DFT results

## CaNiGa6 (P4/mmm)
r²SCAN results
mean density of states in a window of roughly ±0.2 eV centred on EF: 0.252 states/eV per atom
isotropic shear modulus μ (Hill approximation): 36.26 GPa
aggregate Young's modulus Y (VRH): 94.41 GPa
elastic tensor component C11: 137.4 GPa
elastic tensor component C12: 30.37 GPa
elastic tensor component C13: 62.12 GPa